Simulation summary

Within transition-state theory on rev-vdW-DF2//r2SCAN+rVV10, the reaction Mo(CO)6 → Mo(CO)5* + CO on aminated monoclinic HfO2(001) surface with 3.8 NH2 and 3.8 OH groups per nm² (all in bridging sites) (1.06 nm² supercell, gas pressure 10 Pa) (remark: this method missed its lab check on sticking probabilities; the slab has a lower form) is found to have a log10 of the site-normalised net rate (s⁻¹) at 150 °C, parallel reactions not considered of -11.8, a log10 of the site-normalised net rate (s⁻¹) at 250 °C, parallel reactions not considered of -9.6, a log10 of the site-normalised net rate (s⁻¹) at 350 °C, parallel reactions not considered of -8.0 and a log10 of the site-normalised net rate (s⁻¹) at 450 °C, parallel reactions not considered of -6.9.
Within r2SCAN+rVV10, the reaction [C2H3O2]* + Ru(chd)(CO)3 → [C2H3O2]Ru(chd)(CO)2* + CO (Ru(chd)(CO)3 = tricarbonyl(1,3-cyclohexadiene)ruthenium) at a full inhibitor layer of acetic acid (bound by AcOH → C2H3O2* + ½ H2; 6.7 per nm²), less one molecule per cell, on clean (111) facet of Cu (A = 1.48 nm² per cell) (remark: an unconfirmed saddle) is found to have a TS bond length of the reacting Ru–O pair of 2.64 angstrom and a TS bond length of the reacting Ru–C pair of 2.73 angstrom.
H2O adsorbed on a full inhibitor layer of 1,2,4-triazole (bound by triazole + NH2* → C2H2N3* + NH3; 3.4 per nm²) on a-Si3N4 surface bearing 4.3 NH2 groups and 4.3 NH groups per nm² (A = 1.16 nm² per cell) was studied in transition-state theory on rev-vdW-DF2//r2SCAN+rVV10 (remark: r2SCAN+rVV10 missed its lab check on layers' densities and losses; one patch of a glass that a learned potential made; the slab has a lower form), where its molecular desorption activation energy from the local Arrhenius slope at 250 °C equals 0.60 eV, its log10 k_des (k_des in s⁻¹) for desorption of the intact molecule at 150 °C equals 9.4, its log10 k_des (k_des in s⁻¹) for desorption of the intact molecule at 250 °C equals 10.8, its log10 k_des (k_des in s⁻¹) for desorption of the intact molecule at 350 °C equals 11.7 and its log10 k_des (k_des in s⁻¹) for desorption of the intact molecule at 450 °C equals 12.3.
Within optB88-vdW//r2SCAN+rVV10, the reaction C5H4N* + H2 → pyridine + H* at a full inhibitor layer of pyridine (bound by pyridine → C5H4N* + ½ H2; 4.6 per nm²) on clean (110) facet of Mo (A = 1.54 nm² per cell) (remark: r2SCAN+rVV10 missed its lab check on layers' densities and losses) is found to have a reaction energy before product desorption, relative to the separated reactants of 0.43 eV, a reaction energy from the separated reactants to the separated products of 0.85 eV and a ΔE_des (gaseous product) of 0.42 eV.
The reaction O-H* + Hf(MeCp)2Me2 → O-Hf(MeCp)2Me* + CH4 (Hf(MeCp)2Me2 = dimethylbis(methylcyclopentadienyl)hafnium) on TiN(111) ending in a complete oxygen layer at the would-be nitrogen sites, with every third O atom bonded to H (1.62 nm² supercell, gas pressure 10 Pa) was studied in transition-state theory on optB88-vdW//r2SCAN+rVV10 (remark: r2SCAN+rVV10 missed its lab check on sticking probabilities; a higher saddle may lie on the way), where its log10 of the site-normalised net rate (s⁻¹) at 150 °C, parallel reactions not considered equals 3.7, its log10 of the site-normalised net rate (s⁻¹) at 250 °C, parallel reactions not considered equals 2.9, its log10 of the site-normalised net rate (s⁻¹) at 350 °C, parallel reactions not considered equals 2.2 and its log10 of the site-normalised net rate (s⁻¹) at 450 °C, parallel reactions not considered equals 1.7.
Tricarbonyl(trimethylenemethane)ruthenium adsorbed on a full inhibitor layer of (dimethylamino)trimethylsilane (bound by SiMe3(NMe2) → SiC3H9* + C2H6N*; 1.1 per nm²), less one molecule per cell, on Ru(0001)-(2×2)-O (0.25 ML, hcp sites) (1.76 nm² supercell, gas pressure 10 Pa) was studied in transition-state theory on rev-vdW-DF2//r2SCAN+rVV10 (remark: not checked against measurements; with estimated vibrations), where its base-10 logarithm of the equilibrium fractional coverage of the intact adsorbate at 250 °C, without reactions equals 0.0.
The reaction O-H* + HfCl4 → O-HfCl3* + HCl at a full inhibitor layer of (dimethylamino)dimethyl(3,3,3-trifluoropropyl)silane (bound by SiMe2(C2H4CF3)(NMe2) + H* → SiC5H10F3* + C2H7N; 2.1 per nm²), less one molecule per cell, on amorphous SiO2 surface with an OH density of 4.1 nm⁻² (1.45 nm² supercell, gas pressure 10 Pa) was studied in transition-state theory on rev-vdW-DF2//r2SCAN+rVV10 (remark: not checked against measurements; one patch of a glass that a learned potential made; the slab has a lower form; with estimated vibrations), where its log10 of the site-normalised net rate (s⁻¹) at 150 °C, parallel reactions not considered equals 1.9, its log10 of the site-normalised net rate (s⁻¹) at 250 °C, parallel reactions not considered equals 1.4 and its log10 of the site-normalised net rate (s⁻¹) at 350 °C, parallel reactions not considered equals 1.0.
Within transition-state theory on r2SCAN+rVV10, the reaction HfCp(NMe2)3 → C11H22HfN3* + H* (by C-H scission; HfCp(NMe2)3 = (cyclopentadienyl)tris(dimethylamido)hafnium) at a full inhibitor layer of (dimethylamino)dimethyl(octyl)silane (bound by SiMe2(nOct)(NMe2) → SiC11H26N* + CH3*; 1.3 per nm²), less one molecule per cell, on clean (110) facet of W (1.48 nm² supercell, gas pressure 10 Pa) (remark: not checked against measurements; assumes that the H is carried off; the inhibitors move aside, over an unknown barrier; with estimated vibrations) is found to have a log10 of the site-normalised net rate (s⁻¹) at 150 °C, parallel reactions not considered of 3.4, a log10 of the site-normalised net rate (s⁻¹) at 250 °C, parallel reactions not considered of 4.0 and a log10 of the site-normalised net rate (s⁻¹) at 350 °C, parallel reactions not considered of 3.9.
H2 adsorbed on wurtzite CoO(0001) with 5.7 bridging OH per nm² (a model of cobalt's native oxide), carrying the product of O-H* + Mo(NMe2)4 → O-Mo(NMe2)3* + HNMe2 (A = 1.40 nm² per cell) was studied in optB88-vdW//r2SCAN+rVV10 (remark: not checked against measurements; the precursor's own reaction is doubtful; the reference surface relaxed to a lower form; this method nearly closes the oxide's gap), where its molecular ΔE_ads (negative for binding) equals -0.12 eV.